[DFT (LDA)] ZrCrIr6 in P4/mmm: μ_orb of the most magnetic element = 0.007 μB, ν_VRH = 0.252, isotropic aggregate V_P = 5.639 km s⁻¹, polycrystalline shear wave velocity = 3.245 km s⁻¹, elastic-constant Debye temperature T_D = 444.0 K